First-principles data

Within optB88-vdW//PBE0-D3(BJ), the gas-phase reaction Al(CH3CH(CH2)CH3)2(CH2CHCH2) → Al(CH3CH(CH2)CH3)2 + CH2CHCH2 (remark: not checked against measurements) is found to have a ΔH_rxn at 298 K of 267.4 kJ mol⁻¹.

Fe on Ti's site in anatase TiO2 (I41/amd) was studied in HSE06 hybrid DFT (remark: less sure for a partly filled d or f shell; a charge may not be stable; the host's gap is unsure; this method missed its lab check), where its trap level E_t − E_v (+2/+1) equals 0.80 eV, its trap depth E_c − E_t (+2/+1) equals 2.88 eV, its trap level E_t − E_v (+1/0) equals 0.94 eV, its trap depth E_c − E_t (+1/0) equals 2.75 eV, its trap level E_t − E_v (0/-1) equals 1.09 eV and its trap depth E_c − E_t (0/-1) equals 2.59 eV.

The reaction Si-O + HCl → Si-Cl + H-O of one molecule with one Si-O bond in amorphous porous organosilicate (SiCOH) with a 2:3 molar ratio of methyl groups to silicon (Si₂₇C₁₈O₄₅H₅₄ structural model) (at one 1.63 Å bond picked for a low product, with the attacked Si bonded to 3 O and 1 C, and the leaving O to 2 Si at an angle of 151° to the bond) was studied in r²SCAN+rVV10 (remark: not checked against measurements; the glass is a bond-switching model), where its relative energy ΔE of the reactant complex (free gas + empty glass = 0) equals -0.36 eV.

Within r²SCAN+rVV10, the reaction Zn* + 2 F* + 2 Hhfac(g) → Zn(hfac)2(g) + 2 HF(g) at the added Zn atom (originally bonded to 5 F) on ZnF₂(110) with a single ZnF₂ unit added (1.65 nm² cell) (remark: this method missed its lab check on which materials etch; a structure isn't fully relaxed) is found to have an energy of the overall reaction per atom removed of 1.23 eV.